[r²SCAN] K2TaNbO6 (Fm-3m, cubic): density = 5.842 g/cm^3, average nearest-neighbor distance = 2.161 Å, lattice parameter a = 7.987 Å, mean distance d_avg of the 3 nearest atoms from the K site = 2.824 Å
[GGA-PBEsol] LiFe2AgO6 (R32, rhombohedral): density = 5.736 g/cm^3, average nearest-neighbor distance = 1.903 Å, lattice parameter a = 5.088 Å, c-axis length = 12.49 Å, mean distance d_avg of the 6 nearest atoms from the Fe site = 1.864 Å
[GGA-PBEsol] NaScHf2O6 (I-42m, tetragonal): density = 7.114 g/cm^3, average nearest-neighbor distance = 2.125 Å, lattice parameter a = 5.458 Å, c-axis length = 8.164 Å, mean distance d_avg of the 4 nearest atoms from the Sc site = 2.133 Å
[GGA-PBEsol] InAs (C2/m, monoclinic): density = 7.193 g/cm^3, average nearest-neighbor distance = 2.984 Å, lattice parameter a = 4.687 Å, cell length b = 3.696 Å, c-axis length = 5.080 Å, lattice parameter β (conventional cell) = 95.39 ° [measured: InAs (zincblende, F-43m): density = 5.667 g/cm³]
[GGA-PBEsol] In2PAs (P-4m2, tetragonal): density = 5.231 g/cm^3, average nearest-neighbor distance = 2.572 Å, lattice parameter a = 4.224 Å, c-axis length = 5.970 Å, shortest interatomic distance involving In = 2.558 Å
[PBE+D3(BJ)] AuO2 (Cmcm, orthorhombic), under biaxial strain of +3% in the (001) plane: density = 9.011 g/cm^3, εzz (z normal to the (001) plane) = -2.770 %
[GGA-PBE] VAu4 (I4/m) (remark: not the ground state): density = 16.22 g/cm^3, average nearest-neighbor distance = 2.845 Å, lattice parameter a = 6.517 Å, c-axis length = 4.044 Å, mean distance d_avg of the 12 nearest atoms from the V site = 2.882 Å [measured: a = 6.4, c = 3.98 Å (Ni4Mo type)]
[GGA-PBE] β-tin Ge: density = 6.258 g/cm^3, average nearest-neighbor distance = 2.681 Å, lattice parameter a = 5.163 Å, c-axis length = 2.892 Å, shortest interatomic distance involving Ge = 2.681 Å [measured: Ge (diamond type, Fd-3m): density = 5.35 g/cm³]
[GGA-PBEsol] β-LiAl (Fd-3m, cubic): density = 1.768 g/cm^3, average nearest-neighbor distance = 2.745 Å, lattice parameter a = 6.340 Å, mean distance d_avg of the 8 nearest atoms from the Al site = 2.745 Å [measured: density = 1.725 g/cm³ (δ, cubic), a = 6.37 Å (δ, cubic)]
[GGA-PBEsol] Li2Nb2O3Se3 (R3, rhombohedral): density = 5.052 g/cm^3, average nearest-neighbor distance = 2.172 Å, lattice parameter a = 5.787 Å, c-axis length = 16.48 Å, mean distance d_avg of the 4 nearest atoms from the Se site = 2.603 Å
[GGA-PBEsol] Al5P3As2 (R3m): density = 2.928 g/cm^3, average nearest-neighbor distance = 2.390 Å, lattice parameter a = 3.927 Å, c-axis length = 48.11 Å, mean distance d_avg of the 4 nearest atoms from the Al site = 2.405 Å
[GGA-PBEsol] G-phase Zr6Co7Al16, uniaxial strain ∥ [001]: +1%: density = 5.434 g/cm^3, average nearest-neighbor distance = 2.513 Å, d_min(Zr–first shell) = 2.803 Å, distance from zirconium to the furthest atom in its first coordination sphere = 3.324 Å, mean ε_trans = -0.489 %
[r²SCAN] AgLi2Sb (Fm-3m, cubic): density = 5.715 g/cm^3, average nearest-neighbor distance = 2.843 Å, lattice parameter a = 6.566 Å, mean distance d_avg of the 8 nearest atoms from the Ag site = 2.843 Å
[GGA-PBEsol] thortveitite-type Ca2As2O7 (C2/m): density = 3.570 g/cm^3, average nearest-neighbor distance = 1.810 Å, lattice parameter a = 7.052 Å, cell length b = 9.338 Å, c-axis length = 4.931 Å, lattice parameter β (conventional cell) = 101.5 °
[r²SCAN] RbKCa2F6 (Fm-3m, cubic), uniaxial strain ∥ [001]: +2%: density = 2.974 g/cm^3, average nearest-neighbor distance = 2.409 Å, d_min(K–first shell) = 3.133 Å, distance from potassium to the furthest atom in its first coordination sphere = 3.169 Å, mean ε_trans = -0.267 %
[GGA-PBE] HfTa5Ti4Si6 (Amm2, orthorhombic): density = 9.489 g/cm^3, average nearest-neighbor distance = 2.600 Å, lattice parameter a = 5.112 Å, cell length b = 13.39 Å, c-axis length = 7.377 Å, mean distance d_avg of the 15 nearest atoms from the Ta site = 3.016 Å
[GGA-PBE] ZrSiO4 (P312, trigonal): density = 2.138 g/cm^3, average nearest-neighbor distance = 1.716 Å, lattice parameter a = 5.877 Å, c-axis length = 9.519 Å, mean distance d_avg of the 4 nearest atoms from the Zr site = 1.950 Å [measured: ZrSiO4 (zircon, I41/amd): density = 4.7 g/cm³ (mineral)]
[GGA-PBE] GeSb (P63/mmc): density = 6.511 g/cm^3, average nearest-neighbor distance = 2.921 Å, lattice parameter a = 4.006 Å, c-axis length = 7.133 Å, shortest interatomic distance involving Ge = 2.921 Å
[GGA-PBEsol] In3N2P (P3m1): density = 6.056 g/cm^3, average nearest-neighbor distance = 2.220 Å, lattice parameter a = 3.702 Å, c-axis length = 9.323 Å, mean radius of the first coordination shell around the indium site = 2.211 Å
[GGA-PBEsol] InLiO (P4/mmm): density = 5.764 g/cm^3, average nearest-neighbor distance = 2.150 Å, lattice parameter a = 2.983 Å, c-axis length = 4.459 Å, mean distance d_avg of the 4 nearest atoms from the Li site = 2.110 Å
[r²SCAN] Li2HgBi (F-43m, cubic): density = 7.689 g/cm^3, average nearest-neighbor distance = 3.097 Å, lattice parameter a = 7.152 Å, mean distance d_avg of the 8 nearest atoms from the Hg site = 3.097 Å
[GGA-PBE] TaW (R-3m, rhombohedral): density = 17.76 g/cm^3, average nearest-neighbor distance = 2.797 Å, lattice parameter a = 9.192 Å, c-axis length = 5.593 Å
[GGA-PBEsol] InBNSb (R3m): density = 6.331 g/cm^3, average nearest-neighbor distance = 1.887 Å, lattice parameter a = 3.622 Å, c-axis length = 18.11 Å, mean distance d_avg of the 3 nearest atoms from the Sb site = 2.291 Å
[GGA-PBE] AsS (Fm-3m): density = 4.609 g/cm^3, average nearest-neighbor distance = 2.681 Å, lattice parameter a = 5.362 Å, mean distance d_avg of the 6 nearest atoms from the S site = 2.681 Å [measured: AsS (α, P21/c): density = 3.506 g/cm³ (292 K)]
[GGA-PBEsol] ZrSi3C4 (R3m): density = 3.922 g/cm^3, average nearest-neighbor distance = 1.849 Å, lattice parameter a = 2.974 Å, c-axis length = 37.06 Å, mean distance d_avg of the 4 nearest atoms from the Zr site = 2.133 Å
[GGA-PBEsol] GaVC2 (P63mc, hexagonal): density = 5.042 g/cm^3, average nearest-neighbor distance = 1.902 Å
[GGA-PBE] ZnCd3Se2Te2 (P3m1): density = 5.393 g/cm^3, average nearest-neighbor distance = 2.703 Å, lattice parameter a = 4.447 Å, c-axis length = 14.66 Å, mean distance d_avg of the 4 nearest atoms from the Zn site = 2.657 Å
[GGA-PBE] CsPbBr2I (Pmmm): density = 4.503 g/cm^3, average nearest-neighbor distance = 3.269 Å, lattice parameter a = 4.690 Å, cell length b = 5.964 Å, c-axis length = 16.53 Å, mean distance d_avg of the 2 nearest atoms from the Br site = 3.023 Å
[r2SCAN+D3(BJ)] Hf4S2Se3Te3 (P3m1, trigonal): density = 7.362 g/cm^3, average nearest-neighbor distance = 2.691 Å, lattice parameter a = 3.781 Å, c-axis length = 25.47 Å, mean distance d_avg of the 6 nearest atoms from the Hf site = 2.711 Å
[GGA-PBEsol] CdHgSeTe (R3m, rhombohedral): density = 6.839 g/cm^3, average nearest-neighbor distance = 2.711 Å, lattice parameter a = 4.468 Å, c-axis length = 43.78 Å, mean distance d_avg of the 4 nearest atoms from the Cd site = 2.755 Å
[PBE+D3(BJ)] VSnS2Se2 (P3m1, trigonal): density = 5.144 g/cm^3, average nearest-neighbor distance = 2.520 Å, lattice parameter a = 3.553 Å, c-axis length = 11.56 Å, mean distance d_avg of the 6 nearest atoms from the V site = 2.477 Å
[GGA-PBEsol] RePtSb (F-43m): density = 14.35 g/cm^3, average nearest-neighbor distance = 2.664 Å, lattice parameter a = 6.153 Å, mean distance d_avg of the 4 nearest atoms from the Re site = 2.664 Å